Simulation summary

When an antimony-for-silicon substitution in α-quartz silica (1 in 9) is calculated with DFT (LDA), the lattice parameter c is 5.314 angstrom, the average distance from the dopant site to its 4 nearest neighbors is 1.963 angstrom and the relative variation of the volume per atom is 6.544 %.

We ran DFT (LDA) on neutral boron at an interstitial site in trigonal HfTi$_{2}$N$_{3}$ (space group P$\bar{3}$m1) (24-atom cell) and found that its DOS near E$_{F}$ (about ±0.4 eV) is 0.376 states/eV per atom.